Computed values

Si2 V1 Zr1 (Pmn2$_{1}$, #31) by PBEsol → volume 15.1 Å³/atom
Ba1 Co1 Se4 Sn1 (I-4, #82) by SevenNet-0 (machine-learned potential) → volume 28.4 Å³/atom
Hf1 O4 Zr1 (Pc, #7) by LDA → volume 10.9 Å³/atom
C7 Ge1 (P-43m, #215), +1% (001) biaxial strain by PBE → volume 7.4 Å³/atom
Ca1 Li1 P1 (P-62m, #189), +1% (0001) biaxial strain by PET-OMAD-S+D3(BJ) (machine-learned potential) → volume 18.1 Å³/atom
InBAs2 (P-4m2) by PET-OMat-S (machine-learned potential) → volume 20.9 Å³/atom
Ge1 Si1 Ta1 Zr1 (Pmm2, #25) by PET-OMat-S (machine-learned potential) → volume 17.6 Å³/atom
G-phase Ti$_{6}$Ni$_{16}$Ge$_{7}$, +3.6% (110) biaxial strain by PET-MAD-S 1.6 (machine-learned potential) → volume 13.0 Å³/atom